Computed values

Q: What does PBEsol give for 19H-SiC (P3m1)?
A: The CBM effective mass is 0.41 m0.
Measurements on SiC (6H, P63mc) find an electron mass of 0.69 m_e.

Task: estimate the r²SCAN result for MgF2 (Pa-3).
Answer: CBM effective mass 0.51 m0

Task: estimate the RPBE result for cubic Cs₃AlF₆ (No. 225) (+1% axial strain in the [111] direction).
Answer: CBM effective mass 0.46 m0

Q: What does PBE give for Cu₂Se (No. 224) (at 4.5 gigapascals)?
A: The CBM effective mass is 0.28 m0.

Q: What does WC give for NaCu₃O₂ (No. 166) (at 2.5 gigapascals)?
A: The CBM effective mass is 4.15 m0.

Q: What does PBEsol give for a sheet of GeP (+1% biaxial strain in its plane)?
A: The CBM effective mass is 0.26 m0.

Q: What does PBEsol give for O3-NaRhO2 (R-3m) (+3% biaxial strain in the (0001) plane)?
A: The CBM effective mass is 0.95 m0.

Task: estimate the PBE+D3(BJ)+U result for 6H-ZnS ((0001) plane strained biaxially by -1.5%).
Answer: CBM effective mass 0.19 m0
In experiments on unstrained ZnS (hexagonal (C6v)), the electron mass is 0.28 m_e (single crystal).

Q: What does rev-vdW-DF2 give for GeF2 (P212121) (-4.5% biaxial strain in the (100) plane)?
A: The CBM effective mass is 0.96 m0.

Q: What does LDA give for PbZrO₃ (No. 38)?
A: The CBM effective mass is 0.33 m0.

Q: What does r2SCAN+rVV10 give for MoSeS (No. 12) (remark: doubtful)?
A: The CBM effective mass is 0.60 m0.

Task: estimate the PBEsol result for Li2BeSiO4 (C2221) (-0.5% biaxial strain in the (001) plane).
Answer: CBM effective mass 0.56 m0